Calculated properties

| crystal | system | method | remark | ¹⁷O quadrupolar coupling constant C_Q [MHz] |
|---|---|---|---|---|
| glassy InGaZnO4 | O atom (bonded to 2 In, 1 Ga and 1 Zn; 3.11 Å from the defect) at an O vacancy (charge 0; the missing O was bonded to 2 In and 2 Zn; nearest metals In at 1.7 Å, Zn at 1.8 Å, In at 2.4 Å, Ga at 3.0 Å and Zn at 3.5 Å) | HSE06 on r2SCAN geometries | such values missed their lab check; a learned potential made the glass; includes a lasting rearrangement of the glass | 3.38 |